PBEsol on HSE06 geometries gives an O vacancy (charge 0; 1.3 Å into the amorphous InGaZnO4 from the interface; nearest its centre are Ga at 1.5 Å, In at 1.6 Å and O at 2.7 Å) in a stack of SiO2 on InGaZnO4 (both amorphous) (remark: atoms' shifts narrowly missed their lab check; one small model of the interface; includes a wider rearrangement of the stack) an initial-state Ga 2p BE with the defect minus that without it, for one atom 1.5 Å from the defect center of 0.00 eV, an initial-state In 3d BE with the defect minus that without it, for one atom 1.6 Å from the defect center of 0.03 eV, an initial-state O 1s BE with the defect minus that without it, for one atom 2.7 Å from the defect center of 0.38 eV, a defect-induced chemical shift of the oxygen 1s binding energy (initial state, one atom, lower-valued of 2 environments at 2.8 Å from the defect centre) of -0.79 eV, an initial-state contribution to the defect-induced O 1s binding-energy shift ΔE_B of an individual atom 2.8 Å from the defect center (algebraically higher of 2 distinct shifts at that distance) of 0.16 eV and a defect-induced initial-state O 1s binding-energy shift for one atom 3.0 Å from the defect center (3rd highest value among 3 site types at that distance) of -0.41 eV.
PBEsol on HSE06 geometries gives Si on Ga's site with added H (charge +2; 2.2 Å into the amorphous InGaZnO4 from the interface; nearest its centre are O at 1.1 Å, Zn at 1.9 Å and O at 1.9 Å) in a stack of Al2O3 on InGaZnO4 (both amorphous) (remark: atoms' shifts narrowly missed their lab check; one small model of the interface; includes a wider rearrangement of the stack) an initial-state Ga 2p BE with the defect minus that without it, for one atom 3.2 Å from the defect center of 0.25 eV, an initial-state O 1s BE with the defect minus that without it, for one atom 3.3 Å from the defect center of 0.35 eV, a defect-induced O 1s core-level binding energy shift (initial-state approximation, mean of 2 atoms at 3.4 Å from the defect centre) of 0.21 eV, an initial-state O 1s BE with the defect minus that without it, for one atom 3.6 Å from the defect center of 0.11 eV, an initial-state In 3d BE with the defect minus that without it, for one atom 3.6 Å from the defect center of 0.06 eV and an initial-state O 1s BE with the defect minus that without it, for one atom 3.8 Å from the defect center of 0.62 eV.
PBEsol on HSE06 geometries predicts that interstitial H (charge +1; 0.7 Å into the amorphous InGa3Zn2O8 from the interface; nearest its centre are H at 0.0 Å, O at 1.0 Å and O at 2.0 Å) in a stack of Al2O3 on InGa3Zn2O8 (both amorphous) (remark: atoms' shifts narrowly missed their lab check; one small model of the interface; includes a wider rearrangement of the stack) has an initial-state Ga 2p BE with the defect minus that without it, for one atom 3.3 Å from the defect center of 0.40 eV, an initial-state O 1s BE with the defect minus that without it, for one atom 3.4 Å from the defect center of 0.26 eV, an initial-state Al 2p BE with the defect minus that without it, for one atom 3.4 Å from the defect center of 0.22 eV and an initial-state O 1s BE with the defect minus that without it, for one atom 3.5 Å from the defect center of 0.40 eV.
PBEsol on HSE06 geometries gives a Ga dangling bond (backed by three N) (charge +1; 1.1 Å into the GaN from the interface at the Ga face (0001) of GaN; nearest its centre are Ga at 0.0 Å, N at 1.9 Å and N at 1.9 Å) in a stack of SiO2/GaN system (polar GaN orientations) (remark: atoms' shifts narrowly missed their lab check; one small model of the interface) an initial-state Ga 2p BE with the defect minus that without it, for one atom 0.0 Å from the defect center of 1.71 eV, a defect-induced initial-state N 1s binding-energy shift for one atom 1.9 Å from the defect center (3rd highest value among 3 site types at that distance) of 0.83 eV, a defect-induced ΔE_B(N 1s) (initial state, one atom 1.9 Å from the defect center, 2nd highest of 3 distinct values there) of 0.90 eV, an initial-state N 1s core-electron binding energy shift (ΔCEBE) induced by the defect on one atom lying 1.9 Å from its centre, the highest in value of 3 classes at that radius of 0.96 eV, an initial-state N 1s BE with the defect minus that without it, for one atom 2.9 Å from the defect center of 0.62 eV and a defect-induced chemical shift of the gallium 2p binding energy (initial state, one atom, lower-valued of 2 environments at 2.9 Å from the defect centre) of 0.62 eV.